Calculated properties

[r²SCAN+rVV10] NbTlOI4 (space group C2): χ (monolayer) = 5.37 eV, geometric thickness of one layer (without vdW radii) = 3.94 Å, strain ε of the layer when freed from the bulk = 0.0 %, interlayer d-spacing of the bulk = 6.89 Å, shortest interatomic distance between layers = 4.05 Å
[r²SCAN+rVV10] NaC3H2O3N3·H2O (space group P-1): χ (monolayer) = 2.27 eV, geometric thickness of one layer (without vdW radii) = 8.79 Å, interlayer d-spacing of the bulk = 8.97 Å, shortest interatomic distance between layers = 1.73 Å
[r²SCAN+rVV10] Mg2SrI6 (space group C2/m): χ (monolayer) = 2.64 eV, geometric thickness of one layer (without vdW radii) = 3.63 Å, interlayer d-spacing of the bulk = 6.99 Å, shortest interatomic distance between layers = 4.07 Å
[r²SCAN+rVV10] ThTe2Br2 (space group C2/m): χ (monolayer) = 4.11 eV, geometric thickness of one layer (without vdW radii) = 4.96 Å, strain ε of the layer when freed from the bulk = 0.0 %, interlayer d-spacing of the bulk = 6.88 Å, shortest interatomic distance between layers = 3.40 Å
[r²SCAN+rVV10] PbCd3Cl8 (space group R-3m): χ (monolayer) = 3.67 eV, geometric thickness of one layer (without vdW radii) = 2.96 Å, strain ε of the layer when freed from the bulk = -0.6 %, interlayer d-spacing of the bulk = 5.77 Å, shortest interatomic distance between layers = 3.57 Å
[r²SCAN+rVV10] Zr2HfS6 (space group C2/m): χ (monolayer) = 5.24 eV, geometric thickness of one layer (without vdW radii) = 2.89 Å, strain ε of the layer when freed from the bulk = 0.0 %, interlayer d-spacing of the bulk = 5.87 Å, shortest interatomic distance between layers = 3.65 Å
[r²SCAN+rVV10] IrNbSe4 (space group Pmn21): χ (monolayer) = 5.07 eV, geometric thickness of one layer (without vdW radii) = 3.58 Å, strain ε of the layer when freed from the bulk = -0.2 %, interlayer d-spacing of the bulk = 6.21 Å, shortest interatomic distance between layers = 3.60 Å
[r²SCAN+rVV10] C8H6Cl2HgN4 (space group P2/c): χ (monolayer) = 3.94 eV, geometric thickness of one layer (without vdW radii) = 5.83 Å, interlayer d-spacing of the bulk = 6.48 Å, shortest interatomic distance between layers = 2.57 Å